First-principles data

Mn3Co5 (space group Pmm2), +1.5% biaxial strain in the (001) plane | DFT-PBEsol | magnetic moment 0.25 μB per atom
Mn4CuC2As (space group P-6m2), on the lattice of Mn4AuC2As | DFT-r2SCAN | magnetic moment 1.31 μB per atom
RhCs2Cl2Br4 (space group #139) | DFT-HSE06 | magnetic moment 0.11 μB per atom
ZnRh5Co4 (space group #123) | DFT-r2SCAN | magnetic moment 1.27 μB per atom
SrB2MnO6 (space group R-3), spins 120° spiral | WC | magnetic moment 0.00 μB per atom
Al2CrZr3C2 (space group #156) | rSCAN | magnetic moment 0.24 μB per atom
RhCo3Ni2Al6 (space group I4/mmm) | DFT (LDA) | magnetic moment 0.00 μB per atom
SnMnAgTlI6 (space group #146) | DFT-PBEsol | magnetic moment 0.50 μB per atom